Calculated properties

bare Ir(111) slab, surface Ir atom (bonded to 9 Ir, and to N of the adsorbate; 0.1 Å above the adsorbate-free surface's top heavy atom; one of 3 alike) beside intact adsorbed W(NtBu)2(NMe2)2, at a coverage of 0.63/nm²; r2SCAN+rVV10; Ir-Ir bond length (min) 2.71 angstrom; longest Ir–Ir bond 2.83 angstrom; Ir–N(ads) bond length 2.13 angstrom